Calculated properties

Calculations on the gas-phase reaction [Ca(OH)2]2 → 2 Ca(OH)2 with a collision-limit estimate on r2SCAN-D4//PBE0-D3(BJ) (remark: not checked against measurements) yield a log10 of an upper bound on the high-pressure rate constant in s⁻¹ (200 °C) of -10.4, a log10 of an upper bound on the high-pressure rate constant in s⁻¹ (300 °C) of -5.6 and a log10 of an upper bound on the high-pressure rate constant in s⁻¹ (400 °C) of -2.3.

With a collision-limit estimate on r2SCAN-D4//PBE0-D3(BJ), we obtain for the gas-phase reaction [BH2Me]2 → 2 BH2Me (remark: not checked against measurements) a log10 of an upper bound on the high-pressure rate constant in s⁻¹ (200 °C) of 3.2, a log10 of an upper bound on the high-pressure rate constant in s⁻¹ (300 °C) of 6.0 and a log10 of an upper bound on the high-pressure rate constant in s⁻¹ (400 °C) of 8.0.

Calculations on the gas-phase reaction AlMe3(py) → AlMe3 + pyridine (py: pyridine) with a collision-limit estimate on ωB97M-V//PBE0-D3(BJ) (remark: not checked against measurements) yield a log10 of an upper bound on the high-pressure rate constant in s⁻¹ (200 °C) of 6.6, a log10 of an upper bound on the high-pressure rate constant in s⁻¹ (300 °C) of 8.6 and a log10 of an upper bound on the high-pressure rate constant in s⁻¹ (400 °C) of 10.0.

Calculations on the gas-phase reaction SnCl2(NMe2)2 → SnCl2(NMe2) + NMe2 with a collision-limit estimate on ωB97M-V//PBE0-D3(BJ) (remark: not checked against measurements) yield a log10 of an upper bound on the high-pressure rate constant in s⁻¹ (200 °C) of -2.9, a log10 of an upper bound on the high-pressure rate constant in s⁻¹ (300 °C) of 1.2 and a log10 of an upper bound on the high-pressure rate constant in s⁻¹ (400 °C) of 4.1.

With a collision-limit estimate on PBE0-D3(BJ), we obtain for the gas-phase reaction [ZnCl(NH2)]2 → 2 ZnCl(NH2) (remark: not checked against measurements) a log10 of an upper bound on the high-pressure rate constant in s⁻¹ (200 °C) of 1.2, a log10 of an upper bound on the high-pressure rate constant in s⁻¹ (300 °C) of 4.4 and a log10 of an upper bound on the high-pressure rate constant in s⁻¹ (400 °C) of 6.6.

Calculations on the gas-phase reaction V(NCO)4 → V(NCO)3 + NCO with a collision-limit estimate on r2SCAN-D4//PBE0-D3(BJ) (remark: not checked against measurements) yield a log10 of an upper bound on the high-pressure rate constant in s⁻¹ (200 °C) of -20.7, a log10 of an upper bound on the high-pressure rate constant in s⁻¹ (300 °C) of -13.9 and a log10 of an upper bound on the high-pressure rate constant in s⁻¹ (400 °C) of -9.1.

With a collision-limit estimate on CCSD(T)//PBE0-D3(BJ), we obtain for the gas-phase reaction TaF3 → TaF2 + F (remark: not checked against measurements; a ground state's spin is unsure) a log10 of an upper bound on the high-pressure rate constant in s⁻¹ (200 °C) of -52.7, a log10 of an upper bound on the high-pressure rate constant in s⁻¹ (300 °C) of -40.5 and a log10 of an upper bound on the high-pressure rate constant in s⁻¹ (400 °C) of -32.0.

Calculations on the gas-phase reaction Ca(NMe2)2 → Ca(NMe2) + NMe2 with a collision-limit estimate on ωB97M-V//PBE0-D3(BJ) (remark: not checked against measurements) yield a log10 of an upper bound on the high-pressure rate constant in s⁻¹ (200 °C) of -10.3, a log10 of an upper bound on the high-pressure rate constant in s⁻¹ (300 °C) of -5.2 and a log10 of an upper bound on the high-pressure rate constant in s⁻¹ (400 °C) of -1.6.

With a collision-limit estimate on CCSD(T)//PBE0-D3(BJ), we obtain for the gas-phase reaction ZnMePh → ZnMe + Ph (remark: not checked against measurements) a log10 of an upper bound on the high-pressure rate constant in s⁻¹ (200 °C) of -21.2, a log10 of an upper bound on the high-pressure rate constant in s⁻¹ (300 °C) of -14.2 and a log10 of an upper bound on the high-pressure rate constant in s⁻¹ (400 °C) of -9.3.

Calculations on the gas-phase reaction [CuCl]2 → 2 CuCl with a collision-limit estimate on ωB97M(2)//PBE0-D3(BJ) (remark: not checked against measurements) yield a log10 of an upper bound on the high-pressure rate constant in s⁻¹ (200 °C) of -8.1, a log10 of an upper bound on the high-pressure rate constant in s⁻¹ (300 °C) of -3.8 and a log10 of an upper bound on the high-pressure rate constant in s⁻¹ (400 °C) of -0.8.

With a collision-limit estimate on ωB97M(2)//PBE0-D3(BJ), we obtain for the gas-phase reaction Ru(C6H6)(dmbd) → Ru(C6H6) + dmbd (dmbd: 2,3-dimethylbutadiene) (remark: not checked against measurements; far from the other functionals) a log10 of an upper bound on the high-pressure rate constant in s⁻¹ (200 °C) of -24.2, a log10 of an upper bound on the high-pressure rate constant in s⁻¹ (300 °C) of -16.5 and a log10 of an upper bound on the high-pressure rate constant in s⁻¹ (400 °C) of -11.1.

Calculations on the gas-phase reaction Co(iPr-fmd)2 → Co(iPr-fmd) + iPr-fmd (iPr-fmd: N,N'-diisopropylformamidinato) with a collision-limit estimate on ωB97M(2)//PBE0-D3(BJ) (remark: not checked against measurements) yield a log10 of an upper bound on the high-pressure rate constant in s⁻¹ (200 °C) of -23.1, a log10 of an upper bound on the high-pressure rate constant in s⁻¹ (300 °C) of -15.4 and a log10 of an upper bound on the high-pressure rate constant in s⁻¹ (400 °C) of -10.0.

Calculations on the gas-phase reaction Al(SiH3)Cl2 → AlCl2 + SiH3 with a collision-limit estimate on ωB97M-V//PBE0-D3(BJ) (remark: not checked against measurements) yield a log10 of an upper bound on the high-pressure rate constant in s⁻¹ (200 °C) of -14.7, a log10 of an upper bound on the high-pressure rate constant in s⁻¹ (300 °C) of -9.0 and a log10 of an upper bound on the high-pressure rate constant in s⁻¹ (400 °C) of -5.0.

With a collision-limit estimate on PBE0-D3(BJ), we obtain for the gas-phase reaction PCl2(NH2) → PCl2 + NH2 (remark: not checked against measurements) a log10 of an upper bound on the high-pressure rate constant in s⁻¹ (200 °C) of -18.2, a log10 of an upper bound on the high-pressure rate constant in s⁻¹ (300 °C) of -11.9 and a log10 of an upper bound on the high-pressure rate constant in s⁻¹ (400 °C) of -7.5.

Calculations on the gas-phase reaction CBr2 → CBr + Br with a collision-limit estimate on ωB97M-V//PBE0-D3(BJ) (remark: not checked against measurements) yield a log10 of an upper bound on the high-pressure rate constant in s⁻¹ (200 °C) of -12.0, a log10 of an upper bound on the high-pressure rate constant in s⁻¹ (300 °C) of -7.1 and a log10 of an upper bound on the high-pressure rate constant in s⁻¹ (400 °C) of -3.7.

Calculations on the gas-phase reaction Si(NHMe)4 → Si(NHMe)3 + NHMe with a collision-limit estimate on r2SCAN-D4//PBE0-D3(BJ) (remark: not checked against measurements) yield a log10 of an upper bound on the high-pressure rate constant in s⁻¹ (200 °C) of -24.1, a log10 of an upper bound on the high-pressure rate constant in s⁻¹ (300 °C) of -16.3 and a log10 of an upper bound on the high-pressure rate constant in s⁻¹ (400 °C) of -10.9.

With a collision-limit estimate on ωB97M-V//PBE0-D3(BJ), we obtain for the gas-phase reaction Pt(CO)3(PEt3) → Pt(CO)2(PEt3) + CO (remark: not checked against measurements; at the collision or kT/h limit) a log10 of an upper bound on the high-pressure rate constant in s⁻¹ (300 °C) of 13.1 and a log10 of an upper bound on the high-pressure rate constant in s⁻¹ (400 °C) of 13.1.

With a collision-limit estimate on PBE0-D3(BJ), we obtain for the gas-phase reaction Co(triaz)3 → Co(triaz)2 + triaz (triaz: 1,3-diisopropyltriazenido) (remark: not checked against measurements; the functionals disagree widely; a ground state's spin is unsure) a log10 of an upper bound on the high-pressure rate constant in s⁻¹ (200 °C) of 7.3, a log10 of an upper bound on the high-pressure rate constant in s⁻¹ (300 °C) of 10.5 and a log10 of an upper bound on the high-pressure rate constant in s⁻¹ (400 °C) of 12.7.

With a collision-limit estimate on PBE0-D3(BJ), we obtain for the gas-phase reaction Ge(NEt2)2 → Ge(NEt2) + NEt2 (remark: not checked against measurements) a log10 of an upper bound on the high-pressure rate constant in s⁻¹ (200 °C) of -8.8, a log10 of an upper bound on the high-pressure rate constant in s⁻¹ (300 °C) of -3.7 and a log10 of an upper bound on the high-pressure rate constant in s⁻¹ (400 °C) of -0.2.

With a collision-limit estimate on ωB97M-V//PBE0-D3(BJ), we obtain for the gas-phase reaction SnMe3(NSi2H6) → SnMe3 + NSi2H6 (NSi2H6: disilylamido) (remark: not checked against measurements) a log10 of an upper bound on the high-pressure rate constant in s⁻¹ (200 °C) of -21.0, a log10 of an upper bound on the high-pressure rate constant in s⁻¹ (300 °C) of -14.0 and a log10 of an upper bound on the high-pressure rate constant in s⁻¹ (400 °C) of -9.0.

Calculations on the gas-phase reaction ZnCl(SMe) → ZnCl + SMe with a collision-limit estimate on CCSD(T)//PBE0-D3(BJ) (remark: not checked against measurements) yield a log10 of an upper bound on the high-pressure rate constant in s⁻¹ (200 °C) of -18.5, a log10 of an upper bound on the high-pressure rate constant in s⁻¹ (300 °C) of -12.2 and a log10 of an upper bound on the high-pressure rate constant in s⁻¹ (400 °C) of -7.8.

Calculations on the gas-phase reaction SiH3(CH2Ph) → SiH3 + CH2Ph with a collision-limit estimate on ωB97M-V//PBE0-D3(BJ) (remark: not checked against measurements) yield a log10 of an upper bound on the high-pressure rate constant in s⁻¹ (200 °C) of -16.7, a log10 of an upper bound on the high-pressure rate constant in s⁻¹ (300 °C) of -10.6 and a log10 of an upper bound on the high-pressure rate constant in s⁻¹ (400 °C) of -6.2.

With a collision-limit estimate on PBE0-D3(BJ), we obtain for the gas-phase reaction GaBr3(NMe3) → GaBr3 + NMe3 (remark: not checked against measurements) a log10 of an upper bound on the high-pressure rate constant in s⁻¹ (200 °C) of 2.7, a log10 of an upper bound on the high-pressure rate constant in s⁻¹ (300 °C) of 5.5 and a log10 of an upper bound on the high-pressure rate constant in s⁻¹ (400 °C) of 7.5.

With a collision-limit estimate on CCSD(T)//PBE0-D3(BJ), we obtain for the gas-phase reaction BiCl2(OMe) → BiCl2 + OMe (remark: not checked against measurements) a log10 of an upper bound on the high-pressure rate constant in s⁻¹ (200 °C) of -10.1, a log10 of an upper bound on the high-pressure rate constant in s⁻¹ (300 °C) of -5.1 and a log10 of an upper bound on the high-pressure rate constant in s⁻¹ (400 °C) of -1.6.